{"compound": "polar orthorhombic (Pca21) ZrO2 with Y on 6.25% of the cation sites and compensating vacancies on 1.56% of the O sites", "system": "(111) film, +1% biaxial strain, Zr30Y2O63 SQS cell, single domain, axis 1 = long axis, axis 3 ∥ P (fluorite reference)", "method": "r2SCAN+rVV10", "clamped-ion piezoelectric constant e33 [C/m²]": 0.60, "internal-strain part of the piezoelectric constant e33 [C/m²]": -1.93, "clamped-ion elastic constant C33 [GPa]": 408}
{"compound": "wurtzite AlN with Sc on 27.1% of the cation sites", "system": "stress-free, one quasi-random Al35Sc13N48 cell, single domain", "method": "r2SCAN+rVV10", "clamped-ion piezoelectric constant e33 [C/m²]": -0.51, "internal-strain part of the piezoelectric constant e33 [C/m²]": 2.75, "clamped-ion elastic constant C33 [GPa]": 382}